First-principles data

Bi2 Se6 Te1 (P1̄)
functional: r2SCAN+rVV10
volumetric mass density: 6.39 g/cc
decomposition energy (negative if stable): 30 meV per atom
cohesion energy: 2.86 eV atom⁻¹
electronic DOS g(EF): 0.02 per eV per atom

Sc₂Mn₃Co intermetallic (P6₃/mmc)
functional: PBEsol
volumetric mass density: 6.59 g/cc
decomposition energy (negative if stable): -8 meV per atom
electronic DOS g(EF): 0.87 per eV per atom

CdBe₂O₃ (cadmium beryllium oxide) (P6₁)
functional: r2SCAN
volumetric mass density: 5.12 g/cc
decomposition energy (negative if stable): 125 meV per atom
cohesion energy: 5.14 eV atom⁻¹

Cu₂NiIn intermetallic (P3m1)
functional: r2SCAN
volumetric mass density: 8.77 g/cc
decomposition energy (negative if stable): 19 meV per atom
cohesion energy: 3.80 eV atom⁻¹
electronic DOS g(EF): 0.33 per eV per atom

Be1 N1 O1 Sc1 (Pca2₁)
functional: r2SCAN
volumetric mass density: 3.70 g/cc
decomposition energy (negative if stable): 104 meV per atom
cohesion energy: 6.34 eV atom⁻¹

lithium hexafluoroarsenate (R3̄)
functional: r2SCAN+rVV10
volumetric mass density: 3.70 g/cc
decomposition energy (negative if stable): -141 meV per atom
cohesion energy: 3.88 eV atom⁻¹

BaTmFe2O5 (Pmma)
functional: r2SCAN+U
volumetric mass density: 7.17 g/cc
decomposition energy (negative if stable): 29 meV per atom

RbRu₂F₆ (rubidium ruthenium fluoride) (R3̄m)
functional: r2SCAN
volumetric mass density: 4.74 g/cc
decomposition energy (negative if stable): 120 meV per atom
cohesion energy: 4.07 eV atom⁻¹
electronic DOS g(EF): 0.16 per eV per atom

MgSc₂TaS₆ (magnesium scandium tantalum sulfide) (P1̄), without spin polarization
functional: r2SCAN+rVV10
volumetric mass density: 3.99 g/cc
cohesion energy: 5.48 eV atom⁻¹

Cd3BeCr8S16 (P63mc)
functional: r2SCAN
volumetric mass density: 4.04 g/cc
decomposition energy (negative if stable): 16 meV per atom
cohesion energy: 3.96 eV atom⁻¹

rock-salt MnN (Fm-3m)
functional: r2SCAN
volumetric mass density: 6.23 g/cc
decomposition energy (negative if stable): -97 meV per atom
cohesion energy: 4.60 eV atom⁻¹
electronic DOS g(EF): 0.30 per eV per atom

Ga1 Ge4 Rb12 S18 Ta1 (Cm)
functional: r2SCAN+rVV10
volumetric mass density: 3.26 g/cc
decomposition energy (negative if stable): 43 meV per atom
cohesion energy: 3.76 eV atom⁻¹

Cu4VO4 (Pban)
functional: r2SCAN+U
volumetric mass density: 6.29 g/cc
decomposition energy (negative if stable): 87 meV per atom

Sc6Si (Cmcm)
functional: r2SCAN
volumetric mass density: 3.01 g/cc
decomposition energy (negative if stable): 94 meV per atom
cohesion energy: 4.33 eV atom⁻¹
electronic DOS g(EF): 0.99 per eV per atom

TiMoC₂ (titanium molybdenum carbide) (P6₃/mmc)
functional: PBEsol
volumetric mass density: 7.04 g/cc
electronic DOS g(EF): 0.09 per eV per atom

Pb₃O₂ (lead oxide) (R3̄m)
functional: r2SCAN+rVV10
volumetric mass density: 8.95 g/cc
decomposition energy (negative if stable): 281 meV per atom
cohesion energy: 3.74 eV atom⁻¹
electronic DOS g(EF): 0.34 per eV per atom